Simulation summary

Compound & Case & Method & Remark & Result \\
\hline
the aqueous cleavage of the Si-O bond of Si(NH2)2(OH)-OSiH3 (a cluster model of silicon oxynitride) by HF with H3O⁺ & 3 further explicit waters, etchant at 1 mol/L, its parts already together, associative path & ωB97M-V/C-PCM//B3LYP-D4 & this method missed its lab check & relative Gibbs energy of the pre-reactive complex (25 °C, separated reactants as zero) -31.8 kJ/mol; Gibbs activation energy ΔG‡ of TS1 measured from the separate reactants (2 H transfers with formation of the Si-F bond, 25 °C) -16.9 kJ/mol; free energy of intermediate 1 (adduct) at 25 °C with respect to the separated reactants -70.2 kJ/mol; Gibbs energy ΔG at 25 °C of transition state 2 (2 hydrogen transfers) referenced to infinitely separated reactants -63.9 kJ/mol; Gibbs energy ΔG of the 2nd intermediate (addition complex) relative to the infinitely separated reactants at 25 °C -119.9 kJ/mol; ΔG(isolated reactants → TS3) at 25 °C with the Si-O bond forming in TS3 -94.9 kJ/mol \\
the aqueous cleavage of the Si-O bond of SiF3-OSiH3 (a cluster model of SiO2) by water & 3 further explicit waters, in pure water, associative path & DLPNO-CCSD(T)/CBS//B3LYP-D4 plus ωB97M-V/SMD solvation & this method missed its lab check & relative Gibbs energy of the pre-reactive complex (25 °C, separated reactants as zero) 24.2 kJ/mol; Gibbs free energy of the first transition state (Si-O bond formation) relative to the separated reactants at 25 °C 35.7 kJ/mol; free energy of intermediate 1 (adduct) at 25 °C with respect to the separated reactants 20.6 kJ/mol; Gibbs energy ΔG of the 2nd intermediate (addition complex) relative to the infinitely separated reactants at 25 °C 21.5 kJ/mol; ΔG(TS3, Si–O cleavage + H transfer) vs. separated reactants at 25 °C 35.7 kJ/mol; ΔG(separated reactants → product complex) at 25 °C 31.3 kJ/mol \\
aqueous cleavage of the Si-N bond of Si(NHSiH3)2F-NHSiH3 (a cluster model of silicon nitride) by NH2OH (by its O) & associative attack at 1 molar etchant, with 3 more water molecules included explicitly & PBE0-D3(BJ)/SMD//B3LYP-D4 & this method missed its lab check & relative Gibbs energy of the pre-reactive complex (25 °C, separated reactants as zero) 25.6 kJ/mol; Gibbs free energy of the first transition state (Si-O bond formation) relative to the separated reactants at 25 °C 46.5 kJ/mol; free energy of intermediate 1 (adduct) at 25 °C with respect to the separated reactants 26.9 kJ/mol; ΔG(separated reactants → TS2) at 25 °C (H transfer) 64.1 kJ/mol; Gibbs energy ΔG of the 2nd intermediate (addition complex) relative to the infinitely separated reactants at 25 °C 36.7 kJ/mol; relative free energy ΔG of the adduct INT3 at 25 °C with the separated reactants as reference 29.0 kJ/mol \\
aqueous GeH$_{2}$(SiH$_{3}$)-OH + HF reaction (Ge–O cleavage, SiGe cluster model) & associative attack at 1 molar etchant, with 3 more water molecules included explicitly & PBE0-D3(BJ)/SMD//B3LYP-D4 & this method missed its lab check & relative Gibbs energy of the pre-reactive complex (25 °C, separated reactants as zero) 12.9 kJ/mol; Gibbs activation energy ΔG‡ of TS1 measured from the separate reactants (4 H transfers with formation of the Ge-F bond, 25 °C) 60.9 kJ/mol; free energy ΔG of the reaction intermediate referenced to infinitely separated reactants (adduct, 25 °C) 15.2 kJ/mol; ΔG(separated reactants → product complex) at 25 °C 14.3 kJ/mol \\